Computed values

Within DFT (PBEsol), the (110) NiSn surface [#62] (9.6 Å film) is found to have an E_vac − E_F of 4.45 eV.
A (100)-cut slab of ordered Zr0.5Ti0.5Si (about 7 Å thick (on the ordered crystal's own axes), with Ta for the outermost Ti) was studied in DFT (PBEsol), where its E_vac − E_F equals 3.95 eV.